When MgZrSb2 (space group Imm2) is calculated with r²SCAN+rVV10, the D(EF) with spin-orbit interaction is 0.21 per eV per atom.

We ran r2SCAN on PdAg₂Au₈ (space group C2/m, #12) and found that its D(EF) with spin-orbit interaction is 0.29 per eV per atom.

We ran r2SCAN on CsNa₄Au₃F₁₂ (space group Im3̄, #204) and found that its D(EF) with spin-orbit interaction is 0.76 per eV per atom.

When HfPtGa (space group P6̄2m, #189) is calculated with r2SCAN, the D(EF) with spin-orbit interaction is 0.19 per eV per atom.

When SrPt₂Al₃ (space group C2/m, #12) is calculated with r2SCAN, the D(EF) with spin-orbit interaction is 0.42 per eV per atom.

When Ta₂V₃Si₄ (space group P2₁/c, #14) is calculated with r2SCAN, the D(EF) with spin-orbit interaction is 0.62 per eV per atom and the E_coh (SOC) is 5.88 eV atom⁻¹.

We ran r2SCAN on RhPt2Ge3 (space group R-3c) and found that its D(EF) with spin-orbit interaction is 0.40 per eV per atom.

We ran r2SCAN on Hf₈Pd₃Ag (space group P4/mmm, #123) and found that its D(EF) with spin-orbit interaction is 0.55 per eV per atom.

We ran r²SCAN+rVV10 on Hf₅Te₈ (space group C2/m, #12) and found that its D(EF) with spin-orbit interaction is 0.41 per eV per atom.

When NbW4Mo3 (space group Pmmm) is calculated with r2SCAN, the D(EF) with spin-orbit interaction is 0.39 per eV per atom.

We ran r2SCAN on Ba₃AuIn₂ (space group C2/c, #15) and found that its D(EF) with spin-orbit interaction is 0.64 per eV per atom.

When WPd₁₂Sn₃ (space group P4/mmm, #123) is calculated with r2SCAN, the D(EF) with spin-orbit interaction is 0.39 per eV per atom.

We ran r2SCAN on Sr₄Ag₃Au₅ (space group Pm, #6) and found that its D(EF) with spin-orbit interaction is 0.31 per eV per atom.

When HfNb₂Cr₈Al (space group R3m, #160) is calculated with r2SCAN, the D(EF) with spin-orbit interaction is 0.60 per eV per atom and the E_coh (SOC) is 4.07 eV atom⁻¹.

We ran r2SCAN on Cr₂FeIr₃ (space group Cmmm, #65) and found that its D(EF) with spin-orbit interaction is 0.65 per eV per atom and its E_coh (SOC) is 5.38 eV atom⁻¹.

We ran r2SCAN on Ta₂WMo (space group P4/mmm, #123) and found that its D(EF) with spin-orbit interaction is 0.71 per eV per atom.

We ran r2SCAN on Ca₄MgTa₃N₈ (space group R3̄m, #166) and found that its D(EF) with spin-orbit interaction is 0.13 per eV per atom and its E_coh (SOC) is 5.85 eV atom⁻¹.

We ran r2SCAN on VWRu (space group P4/nmm, #129) and found that its D(EF) with spin-orbit interaction is 0.58 per eV per atom and its E_coh (SOC) is 6.22 eV atom⁻¹.

When Zr₂Ir₂In (space group P4/mbm, #127) is calculated with r2SCAN, the D(EF) with spin-orbit interaction is 0.54 per eV per atom.

When Y₃MgRhIr₂Sn₂ (space group Amm2, #38) is calculated with r2SCAN, the D(EF) with spin-orbit interaction is 0.49 per eV per atom.

We ran r²SCAN+rVV10 on Y₆SnSb₂Te₃ (space group C2/m, #12) and found that its D(EF) with spin-orbit interaction is 0.32 per eV per atom.

When Fe3Rh2Pt3 (space group Immm) is calculated with r2SCAN, the D(EF) with spin-orbit interaction is 0.67 per eV per atom and the E_coh (SOC) is 5.20 eV atom⁻¹.

We ran r2SCAN on BaCu₂SbAs (space group P4/nmm, #129) and found that its D(EF) with spin-orbit interaction is 0.38 per eV per atom.

We ran r2SCAN on Ir₂FeGa (space group I4/mmm, #139) and found that its D(EF) with spin-orbit interaction is 0.41 per eV per atom.

We ran r2SCAN on Zr4AgAuC2 (space group Amm2) and found that its D(EF) with spin-orbit interaction is 0.59 per eV per atom.

When PtAgBi (space group F4̄3m, #216) is calculated with r2SCAN, the D(EF) with spin-orbit interaction is 0.43 per eV per atom.

We ran r2SCAN on ErCuSn (space group P6₃/mmc, #194) and found that its D(EF) with spin-orbit interaction is 0.29 per eV per atom.

When Ca2AgAu4Si3 (space group P-4m2) is calculated with r2SCAN, the D(EF) with spin-orbit interaction is 0.34 per eV per atom.

We ran r2SCAN on Zr₆RuPt (space group I4/mmm, #139) and found that its D(EF) with spin-orbit interaction is 1.01 per eV per atom and its E_coh (SOC) is 6.01 eV atom⁻¹.

When Mg₅Bi (space group Cmmm, #65) is calculated with r2SCAN, the D(EF) with spin-orbit interaction is 0.40 per eV per atom.

When Y₄GaC₂Bi (space group P6̄m2, #187) is calculated with r2SCAN, the D(EF) with spin-orbit interaction is 0.20 per eV per atom.

When Ce₅AmP₆ (space group C2/m, #12) is calculated with r²SCAN+rVV10, the D(EF) with spin-orbit interaction is 1.78 per eV per atom.